Computed values

dangling bond of Si3≡C• type near the SiO2 interface with both polar faces of 4H-SiC (model 4), depth 0.9 Å in the 4H-SiC, SiO2 on C-face (000-1), interface 2
functional: HSE06
remark: one site in one model; one charge is only metastable; this method failed its lab check
transition level above valence band of 4H-SiC (+1/0): -0.35 eV
transition level below conduction band of 4H-SiC (+1/0): 3.48 eV
transition level above valence band of amorphous SiO2 (+1/0): 2.15 eV
transition level below conduction band of amorphous SiO2 (+1/0): 5.33 eV